DFT results

- ordered InSe0.5S0.5 (Imm2, No. 44), isolated sheet, 1 layer: r2SCAN+rVV10 calculated smallest direct gap 2.223 eV
- ZrPd3 (Pm-3m), neutral Pd vacancy, 32-atom cell, Pd-rich: r2SCAN defect formation enthalpy ΔHf 2.31 eV
- Li2AcBS4(100) surface (I-42m, No. 121), 15.8 Å film: r2SCAN CBM depth below vacuum 3.96 eV
- Mg-In-Sn compound Mg2In9Sn (P4/mmm, No. 123): PBEsol lattice parameter a 4.641 Å, cell parameter along the c axis 13.71 Å
- Y-Ni-Ga-Al compound YNi4GaAl2 (R-3m, No. 166), (11-20) slab, 4.0 Å film: r2SCAN E_surf 1.72 J/m²
- ScCo (Pm-3m), (110) surface, 10.9 Å film: PBEsol (remark: doubtful) E_surf 2.01 J/m²
- Pt9ZnSn2 (P4/mmm), Bi substituting for Sn, 1 in 8: r2SCAN substitution energy 1.33 eV
- barium yttrium cobalt oxide (BaYCo2O5) (P4/mmm, No. 123), neutral point defect V_Ba, 36-atom cell: r2SCAN density of electronic states g(E) within roughly 0.4 eV on either side of the Fermi level 0.419 states/eV per atom, degree of spin polarisation around EF -51.06 %, total magnetic moment per cell 25.73 μ_B, largest local spin magnetic moment μ_spin 2.681 μ_B
- La-Ir-Al compound LaIrAl2 (R3m, No. 160), (11-20) slab, 10.9 Å film: r2SCAN density of electronic states g(E) within roughly 0.2 eV on either side of the Fermi level 0.520 states/eV per atom
- Zn2Si3O8 (C2/m, No. 12), point defect H_O (site 1 of 4), 1 in 24: vdW-DF-cx (remark: doubtful: it includes the strain energy of another functional's geometry) substitution energy 6.19 eV
- scandium gallium oxide (Sc3GaO6) (Cmc2_1, No. 36), point defect Cd_Ga, 1 in 4: DD-RSH-CAM calculated largest energy gap near the Fermi level 4.058 eV, calculated gap between the highest occupied and lowest unoccupied levels 2.091 eV, total magnetic moment per cell 1 μ_B, largest local spin magnetic moment μ_spin 0.699 μ_B
- Co3AuSn2 (P-3m1), (10-10) surface, 3.7 Å film: MACE-MPA-0 (machine-learned potential) E_surf 0.93 J/m²
- scandium niobium oxide (ScNb2O6) (P2_1/c, No. 14), (010) slab, 9.5 Å film: SevenNet-l3i5 (machine-learned potential) E_surf 0.77 J/m²
- Mg-Ni-Sn compound MgNiSn2 (Cmmm, No. 65), (100) slab, 11.5 Å film: MACE-MPA-0 (machine-learned potential) E_surf 0.68 J/m²
- ordered Ta0.375Nb0.625(110) surface (P4/mmm, No. 123), 4.6 Å film: r2SCAN+D3(BJ)-ATM density of electronic states g(E) within roughly 0.2 eV on either side of the Fermi level 1.024 states/eV per atom
- cesium potassium actinium chloride (CsK3Ac4Cl16) (R-3m, No. 166): PET-MAD-S 1.6 (machine-learned potential) arithmetic mean of the Voigt and Reuss shear moduli 10.54 GPa, VRH Young's modulus 27.95 GPa, frequency of the highest optical mode at Γ in the computed cell 228.0 cm⁻¹, energy of mixing ΔE_mix (reference states: KAcCl4 and CsAcCl4, both in space group Fd-3m) 0.053 meV per atom, Hill-averaged Poisson ratio 0.326, polycrystalline longitudinal sound velocity 3.303 km s⁻¹
- ordered PdTe1.5Se0.5 (P2_1, No. 4), neutral point defect V_Pd (next to 2 Se and 4 Te), 24-atom cell, from the pure elements: rVV10 (remark: doubtful) defect formation enthalpy ΔHf 0.91 eV
- Hf-Mn-Ir-Rh compound HfMnIrRh (F-43m, No. 216), (110) slab, 6.6 Å film: r2SCAN (remark: doubtful) degree of spin polarisation around EF 6.60 %
- BaZnCr2O8 (R-3), neutral Cr vacancy, 36-atom cell: DD-r2SCANH calculated largest energy gap near the Fermi level 4.303 eV, calculated gap between the highest occupied and lowest unoccupied levels 4.303 eV, total magnetic moment per cell 6 μ_B, largest local spin magnetic moment μ_spin 1.563 μ_B
- hafnium titanium zirconium nitride (Hf3TiZr8N4) (C2/m, No. 12): PBEsol formation enthalpy -1.02 eV per atom
- TaNb2WC4 (R3m), (11-20) surface, 4.7 Å film: rev-vdW-DF2 calculated Eg 0.00 eV
- scandium manganese palladium germanide (Sc3Mn2PdGe3) (Amm2, No. 38), (010) slab, 5.6 Å film: HSE03 (remark: not the ground state; doubtful: it includes the strain energy of another functional's geometry) E_surf 1.65 J/m²
- rubidium gold copper telluride (Rb2AuCuTe2), thin (100)-oriented layer, about 8 Å thick (on the ordered crystal's own axes), with Cs for the outermost Rb: HSE06 calculated smallest direct gap 2.147 eV
- Pd2InSb (P-6m2): LDA density of electronic states g(E) within roughly 0.4 eV on either side of the Fermi level 0.489 states/eV per atom